Task: estimate the PET-OMAD-S (machine-learned potential) result for intermetallic Ti$_{3}$Ga$_{2}$ (No. 127).
Answer: atomic volume 16.0 Å³/atom